Simulation summary

* CH3 adsorbed on Al/Ni-terminated NiAl(110) precovered with 2.4 acac per nm², 1.64 nm² cell, acac: acetylacetonate: RPBE//rev-vdW-DF2 (remark: the same calculation in rev-vdW-DF2 missed its lab check on clean surfaces; the clean surface's cell may differ in width) change in adsorption energy from the clean surface (positive if weaker) 0.15 eV
* Ru(acac)2(CO)2 adsorbed on Ru(10-15) precovered with 5.9 Si per nm², 1.69 nm² cell, acac: acetylacetonate: rev-vdW-DF2 (remark: this method missed its lab check on clean surfaces; an adsorbed state may be short-lived; the clean surface was searched harder than the layer) change in adsorption energy from the clean surface (positive if weaker) 1.75 eV
* HI adsorbed on CH₂CHCHCH₂-precovered Mo(110) with 1.8 CH₂CHCHCH₂ per nm², 1.12 nm² cell: r²SCAN+rVV10//rev-vdW-DF2 (remark: the same calculation in rev-vdW-DF2 missed its lab check on clean surfaces; an adsorbed state may be short-lived; the layer has a lower arrangement that the search missed) change in adsorption energy from the clean surface (positive if weaker) 0.07 eV
* atomic Cl adsorbed on Si-terminated CoSi2(111) precovered with 1.3 iPr-amd per nm², 1.49 nm² cell, iPr-amd: N,N'-diisopropylacetamidinate: rev-vdW-DF2 (remark: this method missed its lab check on clean surfaces; the clean surface's cell may differ in width) change in adsorption energy from the clean surface (positive if weaker) -0.17 eV
* H₂ adsorbate on Rh(211) predosed with 2.2 hfac per square nanometre, 1.78 nm² cell, hfac: hexafluoroacetylacetonate: RPBE//rev-vdW-DF2 (remark: the same calculation in rev-vdW-DF2 missed its lab check on clean surfaces; it may split as it lands; the search may have missed a lower arrangement of the layer; the clean surface's cell may differ in width) change in adsorption energy from the clean surface (positive if weaker) 0.50 eV
* SiH3CH3 adsorbed on Co/Si-terminated CoSi(100) precovered with 1.3 iPr-amd per nm², 1.56 nm² cell, iPr-amd: N,N'-diisopropylacetamidinate: r²SCAN+rVV10//rev-vdW-DF2 (remark: the same calculation in rev-vdW-DF2 missed its lab check on clean surfaces; it may split as it lands; the slab's lower magnetic state isn't used; the clean surface's cell may differ in width) change in adsorption energy from the clean surface (positive if weaker) 0.08 eV
* (CH3)2NNH2 adsorbed on Ir(111) precovered with 1.9 hfac per nm², 1.61 nm² cell, hfac: hexafluoroacetylacetonate: r²SCAN+rVV10//rev-vdW-DF2 (remark: the same calculation in rev-vdW-DF2 missed its lab check on clean surfaces; the clean surface's cell may differ in width) change in adsorption energy from the clean surface (positive if weaker) -0.45 eV
* Al(C2H5)3 adsorbed on Al-terminated θ-CuAl2(001) precovered with 2.2 Me-amd per nm², 1.83 nm² cell, Me-amd: N,N'-dimethylacetamidinate: RPBE//rev-vdW-DF2 (remark: the same calculation in rev-vdW-DF2 missed its lab check on clean surfaces; the surface itself rearranges; the layer has a lower arrangement that the search missed; the clean surface's cell may differ in width) change in adsorption energy from the clean surface (positive if weaker) 1.20 eV
* SiH₃Cl adsorbed on the Si-terminated Mo₃Si(110) surface pre-covered by 17.7 F nm⁻², 1.35 nm² cell: r²SCAN+rVV10//rev-vdW-DF2 (remark: the same calculation in rev-vdW-DF2 missed its lab check on clean surfaces; the surface itself rearranges; it binds differently on the clean surface) change in adsorption energy from the clean surface (positive if weaker) 1.41 eV
* SiHCl₂ on dmap-precovered Ni/Si-terminated NiSi(111) (1.9 dmap/nm²), 1.54 nm² cell, dmap: 1-dimethylamino-2-propoxide: optB88-vdW//rev-vdW-DF2 (remark: the same calculation in rev-vdW-DF2 missed its lab check on clean surfaces; the layer has a lower arrangement that the search missed; the clean surface's cell may differ in width) change in adsorption energy from the clean surface (positive if weaker) -0.27 eV
* Al(CH3)3 adsorbed on Al-terminated RuAl(100) precovered with 1.9 dmbd per nm², 1.61 nm² cell, dmbd: 2,3-dimethylbutadiene: optB88-vdW//rev-vdW-DF2 (remark: the same calculation in rev-vdW-DF2 missed its lab check on clean surfaces; the clean surface's cell may differ in width) change in adsorption energy from the clean surface (positive if weaker) 0.28 eV